First-principles data

low-density amorphous InGaZnO₄ (5.53 g/cm³), O atom (bonded to 1 In and 2 Ga; 2.83 Å from the defect) at interstitial H (charge -1; as H on metal; nearest metals In at 2.0 Å, In at 2.0 Å, Zn at 2.4 Å, Zn at 2.9 Å and In at 3.1 Å) by LAK on r²SCAN geometries (remark: such values missed their lab check; a learned potential made the glass; usually not the lowest form at this charge) => oxygen-17 quadrupolar coupling C_Q 5.30 MHz